When Ga₂SiTe [I4̄2d] (temperature: 300) is calculated with r²SCAN+rVV10, the lattice thermal conductivity along c at 300 K by the Boltzmann equation in r2SCAN is 11.10 W/(m K).
We ran r²SCAN+rVV10 on OsV₂S₆ [P6₃/mcm] (temperature: 300) and found that its lattice thermal conductivity along c at 300 K by the Boltzmann equation in r2SCAN is 2.10 W/(m K).
When AgB₃O₅ [Pna2₁] (temperature: 300) is calculated with r²SCAN, the lattice thermal conductivity along c at 300 K by the Boltzmann equation in r2SCAN is 1.41 W/(m K).
We ran r²SCAN on ZnBe₇O₈ [Cmc2₁] (temperature: 300) and found that its lattice thermal conductivity along c at 300 K by the Boltzmann equation in r2SCAN is 59.52 W/(m K).
We ran r²SCAN+rVV10 on Ta₂SiTe₄ [P1̄] (temperature: 300) and found that its lattice thermal conductivity along c at 300 K by the Boltzmann equation in r2SCAN is 19.90 W/(m K).
When K₆NaGeVO₈ [P2₁] (temperature: 300) is calculated with r²SCAN, the lattice thermal conductivity along c at 300 K by the Boltzmann equation in r2SCAN is 0.67 W/(m K).
We ran r²SCAN on Zn₃BeS₄ [P4̄3m] (temperature: 300) and found that its lattice thermal conductivity along c at 300 K by the Boltzmann equation in r2SCAN is 18.13 W/(m K).
When NaTl₂AgMo₉Se₁₁ [Cc] (temperature: 300) is calculated with r²SCAN, the lattice thermal conductivity along c at 300 K by the Boltzmann equation in r2SCAN is 0.30 W/(m K).
When ZnSc₂O₄ spinel (temperature: 300) is calculated with r²SCAN, the lattice thermal conductivity along c at 300 K by the Boltzmann equation in r2SCAN is 15.17 W/(m K) and the rise in the lattice thermal conductivity in r2SCAN at 300 K with one isotope of each element is 1.2 %.
When Sr2HfO4 [Pbca] (temperature: 300) is calculated with r²SCAN, the lattice thermal conductivity along c at 300 K by the Boltzmann equation in r2SCAN is 1.61 W/(m K).
When Al4Si3O12 [C2/m] (temperature: 300) is calculated with r²SCAN, the lattice thermal conductivity along c at 300 K by the Boltzmann equation in r2SCAN is 20.31 W/(m K).
We ran r²SCAN on ordered Ga₀.₂Al₀.₈N [R3m] (temperature: 300, grain: 20) and found that its lattice thermal conductivity along c at 300 K by the Boltzmann equation in r2SCAN is 68.35 W/(m K).